Mn5Si3-type Zr5Si3 in P63/mcm, Bi substituting for Zr (8-fold site), 3.33% Bi by HSE06 hybrid DFT → DOS near EF (about ±0.4 eV) 0.417 states/eV per atom
Ga5AlSn in P4/mmm, Cd substituting for Sn, 1 in 4 by DFT-LDA → DOS near EF (about ±0.4 eV) 0.387 states/eV per atom
Sc4AgZn2In in R-3m, Hg_Zn defect, site fraction 1/8 by AM05 → DOS near EF (about ±0.4 eV) 0.876 states/eV per atom
Hf4InN3 in P63/mmc, C_N defect (site 2 of 2), site fraction 1/18 by HSE06 hybrid DFT → DOS near EF (about ±0.4 eV) 0.184 states/eV per atom
Cu2NiAsS4 in I-42m by r²SCAN+rVV10 → DOS near EF (about ±0.4 eV) 0.530 states/eV per atom
In2CrTeO8 in Cmmm, N_O defect (next to 1 Cr), site fraction 1/16 by DFT (PBEsol) → DOS near EF (about ±0.4 eV) 0.117 states/eV per atom, spin polarization P close to the Fermi level 69.36 %, net μ_spin per cell 2.997 μB, largest on-site spin moment 1.694 μB
HfSn2S2Te3Se in P1 by DFT-LDA → DOS near EF (about ±0.4 eV) 0.401 states/eV per atom
Hf3Ni4Ge2Si2 in C2/m by HISS → DOS near EF (about ±0.4 eV) 0.227 states/eV per atom
Hf3Ti2C2N3 in Imm2, neutral V_Hf defect (site 3 of 3), simulation box of 50 atoms by r2SCAN meta-GGA → DOS near EF (about ±0.4 eV) 0.230 states/eV per atom
Mg2WMoO6 in R3, Zn substituting for Mg (site 1 of 2), 1 in 8 by DFT (PBEsol) → DOS near EF (about ±0.4 eV) 0.400 states/eV per atom, spin polarization P close to the Fermi level -27.57 %, net μ_spin per cell 7.969 μB, largest on-site spin moment 1.318 μB
tetragonal YC2 in I4/mmm, S_C defect, 3.12% S substitution by r2SCAN meta-GGA → DOS near EF (about ±0.4 eV) 0.252 states/eV per atom
CaIr4Si2 in P42/mnm by r²SCAN+SOC → DOS near EF (about ±0.4 eV) 0.585 states/eV per atom